Computed values

Sn₇Co₂Ca₃ [Cmmm, #65] was studied in r2SCAN, where its average Bader volume of Ca equals 14.9 Å³, its average Bader volume of Co equals 17.3 Å³ and its average Bader volume of Sn equals 29.8 Å³.
Within r2SCAN, ZnNiTa [P6̄2m, #189] is found to have a volume of 13.7 A^3/atom.
Within r2SCAN, Ni₃W₄Y₂C₃ [C2/c, #15] is found to have an average Bader volume of Y of 13.5 Å³, an average Bader volume of W of 14.6 Å³, an average Bader volume of Ni of 15.6 Å³ and an average Bader volume of C of 10.6 Å³.
ordered CaMg₁.₅Cd₀.₅ [P6₃/mmc, #194] was studied in r2SCAN, where its interband imaginary permittivity ε″ at 3 eV equals 4.9 and its interband imaginary permittivity ε″ at 5 eV equals 3.2.
Within r²SCAN+U, CrMn₃Li₂O₈ [C2/m, #12] is found to have a local magnetic moment on Cr of -2.40 μ_B.
Within r2SCAN, Ru₂Si [C2/m, #12] is found to have a bulk modulus K of 285 GPa.
TaP₂O₈ [Pnma, #62] was studied in r2SCAN, where its effective density of states in the valence band at room temperature equals 3.2e+20 cm^-3, its VB1–VB2 splitting in the spin channel of the VBM equals 0.00 eV and its energy spacing ΔE between the α- and β-spin valence-band tops equals 0.35 eV.
Ca2YBiO6 [R-3] was studied in r2SCAN, where its nearest-neighbour Bi–O distance equals 2.10 Å, its nearest-neighbour Y–O distance equals 2.25 Å and its nearest-neighbour Ca–O distance equals 2.31 Å.
Within r2SCAN, Pd₃IrSc₄ [P4/mmm, #123] is found to have a width of the hyperbolic region of 0.00 eV and a mean imaginary part of the interband dielectric function from 800 to 2500 nm of 21.
BaGeF6 [R-3m] was studied in r2SCAN, where its unsigned quadrupole coupling constant (QCC) of Ge equals 4.77 MHz, its Ge NQR frequency ν_NQR (highest line) equals 0.795 MHz, its electric field gradient V_zz at F equals 11.8 ×10²¹ V/m² and its F-site field-gradient asymmetry parameter equals 0.29.
Within r2SCAN, Al₃Ni₂Ta [P4/mmm, #123] is found to have a volume of 13.3 A^3/atom.
Within r²SCAN+rVV10, PdCo₂La₆ [P3̄1m, #162] is found to have a 5d-projected local density of states at the Fermi level per eV per lanthanum atom of 1.12, a 4f-projected local density of states at the Fermi level per eV per lanthanum atom of 0.092, a 3d-projected local density of states at the Fermi level per eV per cobalt atom of 0.25 and a 4d-projected local density of states at the Fermi level per eV per palladium atom of 0.055.